DFT results

## Ca and Si co-doped wurtzite Al0.67Sc0.33N (8.33% and 8.33% of cation sites, respectively), stress-free, one quasi-random Al24Sc16Si4Ca4N48 cell
DFT-PBEsol results
c-axis longitudinal speed of sound under open-circuit conditions: 8.08 km s⁻¹

## wurtzite AlN with Ca on 8.33% of the cation sites and Zr on 8.33% of the cation sites, (0001) film at -2% biaxial strain, one quasi-random Al40Ca4Zr4N48 cell
r2SCAN+rVV10 results
remark: not checked against measurements
c-axis longitudinal speed of sound under open-circuit conditions: 9.91 km s⁻¹

## Mg and Zr co-doped wurtzite AlN (16.7% and 16.7% of cation sites, respectively), (0001) film at +2% biaxial strain, one quasi-random Al32Mg8Zr8N48 cell
DFT-PBEsol results
remark: not checked against measurements
c-axis longitudinal speed of sound under open-circuit conditions: 8.05 km s⁻¹

## wurtzite GaN alloyed with Sc at 16.7% of the cation sites, stress-free, one quasi-random Ga40Sc8N48 cell
DFT-r2SCAN results
remark: not checked against measurements
c-axis longitudinal speed of sound under open-circuit conditions: 7.59 km s⁻¹

## wurtzite Zn0.67Mg0.33O doped with Ce (2.08% of cation sites), charge-compensated by cation vacancies (2.08% of cation sites), stress-free, one quasi-random Zn30Mg16CeO48 cell
DFT-PBEsol results
remark: not checked against measurements
c-axis longitudinal speed of sound under open-circuit conditions: 6.55 km s⁻¹

## Mg and Hf co-doped wurtzite GaN (8.33% and 8.33% of cation sites, respectively), (0001) film at -2% biaxial strain, one quasi-random Ga40Mg4Hf4N48 cell
r2SCAN+rVV10 results
remark: not checked against measurements
c-axis longitudinal speed of sound under open-circuit conditions: 7.58 km s⁻¹

## wurtzite Al0.75Sc0.25N with O on 6.25% of the anion sites and compensating vacancies on 2.08% of the cation sites, (0001) film at -2% biaxial strain, one quasi-random Al35Sc12N45O3 cell
DFT-r2SCAN results
remark: not checked against measurements
c-axis longitudinal speed of sound under open-circuit conditions: 9.78 km s⁻¹

## wurtzite AlN with Ca on 16.7% of the cation sites and Ti on 16.7% of the cation sites, (0001) film at +3% biaxial strain, one quasi-random Al32Ca8Ti8N48 cell
r2SCAN+rVV10 results
remark: not checked against measurements
c-axis longitudinal speed of sound under open-circuit conditions: 8.39 km s⁻¹

## Ca and Ti co-doped wurtzite GaN (16.7% and 16.7% of cation sites, respectively), (0001) film at +2% biaxial strain, one quasi-random Ga32Ca8Ti8N48 cell
DFT-PBEsol results
remark: not checked against measurements
c-axis longitudinal speed of sound under open-circuit conditions: 6.62 km s⁻¹

## scandium-doped wurtzite GaN (41.7% of cation sites) with dopants filling consecutive basal planes in turn, stress-free, Ga28Sc20N48 cell
DFT-r2SCAN results
remark: not checked against measurements
c-axis longitudinal speed of sound under open-circuit conditions: 7.53 km s⁻¹

## Ca and Ta co-doped wurtzite AlN (8.33% and 4.17% of cation sites, respectively), stress-free, one quasi-random Al42Ca4Ta2N48 cell
DFT (LDA) results
c-axis longitudinal speed of sound under open-circuit conditions: 9.31 km s⁻¹

## Ca and Si co-doped wurtzite AlN (25% and 25% of cation sites, respectively), stress-free, one quasi-random Al24Ca12Si12N48 cell
DFT (LDA) results
c-axis longitudinal speed of sound under open-circuit conditions: 9.25 km s⁻¹

## In and Gd co-doped wurtzite AlN (12.5% and 12.5% of cation sites, respectively), stress-free, one quasi-random Al36In6Gd6N48 cell
DFT-r2SCAN results
c-axis longitudinal speed of sound under open-circuit conditions: 8.16 km s⁻¹

## wurtzite AlN alloyed with B at 8.33% of the cation sites, (0001) film at 0% biaxial strain, one quasi-random Al44B4N48 cell
DFT-PBEsol results
remark: not checked against measurements
c-axis longitudinal speed of sound under open-circuit conditions: 10.94 km s⁻¹

## wurtzite BeO alloyed with Zn at 50% of the cation sites, stress-free, one quasi-random Be24Zn24O48 cell
DFT (LDA) results
remark: not checked against measurements
c-axis longitudinal speed of sound under open-circuit conditions: 8.12 km s⁻¹